Calculated properties

Compound	System	Method	Remark	r(C···N) of the scissile bond in the transition structure [Å]	ν‡ (magnitude of the imaginary frequency, fixed slab) [cm⁻¹]	Q$_{ads}$^TS (Bader, net) [e]	ZPE correction to the forward barrier [eV]
the reaction CNH* → NH* + C* on Ru(10-11)	-	rev-vdW-DF2	-	1.77	529	-1.07	-0.05
CHC(CH)N* dissociation to CHCCH* + N* over Si-precovered, Si-terminated CoSi$_2$(111) (16.1 adatoms/nm²)	1.12 nm² surface supercell	rev-vdW-DF2	-	1.89	608	-3.27	-0.07
the reaction CHNH* → CH* + NH* on Al-terminated RuAl(100)	-	rev-vdW-DF2	-	2.27	350	-2.65	-0.14
dissociation step *CNH → *NH + *C on the Si-terminated (10$\bar{1}$2) facet of TaSi$_2$	-	rev-vdW-DF2	the barrier may be far too high, as the path may not begin at the reactant's lowest pose	2.02	355	-2.50	-0.10
the reaction HCN* → CH* + N* on Al-terminated Al3Ta(110)	-	rev-vdW-DF2	-	1.94	467	-3.10	-0.06
the reaction CNH* → NH* + C* on Si-terminated Mo3Si(110)	-	rev-vdW-DF2	-	1.94	528	-2.28	-0.01
CH$_3$NH(a) → CH$_3$(a) + NH(a) at the Si-terminated WSi$_2$(112) surface, tetragonal polymorph	-	rev-vdW-DF2	the surface itself rearranges	2.10	565	-1.21	-0.12
surface dissociation step CH$_2$N* + * → CH$_2$* + N* on Al/Ir-terminated IrAl(110)	-	rev-vdW-DF2	-	2.17	306	-1.61	-0.10
CH$_3$NH* → CH$_3$* + NH* on Al-terminated θ-CuAl$_2$(001)	-	rev-vdW-DF2	-	2.19	555	-1.43	-0.17
the reaction CCN* → C2* + N* on Ni-terminated δ-Ni2Si(100) (axes b < a < c)	-	rev-vdW-DF2	-	1.81	432	-2.35	-0.06
dissociation step *CH$_3$NH → *CH$_3$ + *NH on the (100) facet of TiN terminated by both N and Ti	-	rev-vdW-DF2	-	2.13	587	-0.84	-0.15
CH$_2$NH* → CH$_2$* + NH* reaction on silicon-terminated MnP-type RhSi(011) (axes b < a < c)	-	rev-vdW-DF2	-	2.45	344	-1.60	-0.14
fragmentation of adsorbed CH$_2$NH into CH$_2$ and NH adspecies on Si-terminated TiSi$_2$(111), Strukturbericht C54	-	rev-vdW-DF2	-	2.26	312	-1.83	-0.12
dissociation step *CH$_3$CHCHN(CH$_3$)CH$_3$ → *N(CH$_3$)$_2$ + *CH$_3$CHCH on the (111) facet of NiSi terminated by both Ni and Si	-	rev-vdW-DF2	-	2.37	235	-1.72	-0.14
the reaction CNH* → NH* + C* on Ru/Si-terminated CsCl-type RuSi(110)	-	rev-vdW-DF2	-	2.00	408	-1.94	-0.02
reaction CN* → C* + N* on Si-terminated Mo$_5$Si$_3$(110)	-	rev-vdW-DF2	-	1.86	350	-2.28	-0.08